## triclinic BGa₂InNP₃ [P1]
B3LYP results
remark: doubtful: it includes the strain energy of another functional's geometry
excess enthalpy over a mechanical mixture of Cm Ga₃BNP₃ and Cm In₃BNP₃: 35.93 meV/atom